formula	system	theory	remark	NQCC C_Q for ¹⁷O [MHz]
a-InGaZnO4 (low density, 4.75 g/cc)	O atom (bonded to 1 In, 1 Ga and 1 Zn; 3.31 Å from the defect) at an O vacancy (charge 0; the missing O was bonded to 1 In and 3 Zn; nearest metals Zn at 1.6 Å, In at 1.6 Å, Zn at 2.3 Å, Zn at 3.0 Å and Zn at 3.1 Å)	HSE06 on r²SCAN geometries	such values missed their lab check; a learned potential made the glass; includes a lasting rearrangement of the glass	4.56